Simulation summary

Calculations on the Mo_{Ti} defect in ScHfTi2Sb2 (space group I4mm) (substitution level 1/10) with r2SCAN+D3(BJ) yield a substitutional energy of 0.48 eV. Calculations on Cu substituting for Ir (site 4 of 4) in VIr8Ni2 (space group P-1) (1 in 24) with PET-MAD-S 1.6 (machine-learned potential) yield a substitutional energy of 0.44 eV. With rMS-RPBEl, we obtain for the Si_{O} defect (site 3 of 4) in h-YInO3 (substitution level 1/18) (remark: doubtful: it includes the strain energy of another functional's geometry) a substitutional energy of 7.89 eV. With LDA, we obtain for the Bi_{Sb} defect (site 2 of 4) in In3Ga2PSb4 (space group R3m) (substitution level 1/16) (remark: doubtful: it includes the strain energy of another functional's geometry) a substitutional energy of 0.29 eV.